First-principles data

When N2NbTi [Pmm2, No. 25] is calculated with r²SCAN, the atomic volume is 10.3 Å³ per atom.

When BaF4Hg [P4/mmm, No. 123] is calculated with HSE12s, the threshold energy for strong absorption (10 per micrometer) is 5.813 eV, the reflectance at 589 nm is 5.238 %, the real part of the complex refractive index at 589 nm is 1.594, the extinction coefficient k at 589 nm is 0.000, the real part of the complex refractive index at 193 nm is 1.885 and the extinction coefficient k at 193 nm is 0.331.

We ran optB88-vdW on MgLa3Y2 [P4/mmm] (-0.75% uniaxial strain along [110]) and found that its near-Fermi-level density of states (DOS, window half-width ≈ 0.2 eV) is 1.470 states/eV per atom, its energy difference ΔE with respect to the unstrained lattice is 0.145 meV/atom and its uniaxial stress (+ tensile, − compressive) is -0.157 GPa.

When Ag2Cd2Cs2SeTe3 [C2, No. 5] is calculated with r²SCAN-L (remark: doubtful), the hole eff. mass (directional harmonic avg.) is 0.537 m_0.